Calculated properties

Bi substituting for Au at the unstable stacking fault for 1/6[11-2] slip on (111) in Au (Fm-3m, No. 225) was studied in r2SCAN meta-GGA, where its Bader charge of Bi at the site nearest the fault plane equals 0.80 e, its d_min(Bi–X) at the site nearest the fault plane, X = any neighboring atom equals 2.946 Å, its net atomic charge of Bi from Bader analysis, far from the fault equals 0.81 e, its nearest-neighbor distance of Bi far from the fault equals 2.984 Å and its relaxation volume far from the fault equals 11.4 Å3.